Calculated properties

Ba4CaMg3Ge4 (space group Pm) | LDA (remark: doubtful: it includes the strain energy of another functional's geometry) | energy of formation: -0.6 eV per atom
Ge₂Pd₅Pt₃Si₄Sn₂Zr₈ (space group No. 8) | AM05 (remark: doubtful: it includes the strain energy of another functional's geometry) | energy of formation: -0.9 eV per atom
BaO₆Sb₂ (space group No. 162) | r²SCAN | energy of formation: -2.1 eV per atom
Cu6Hf2ZrAs6 (space group P-31m) | PET-OMAD-S (machine-learned potential) | energy of formation: -0.4 eV per atom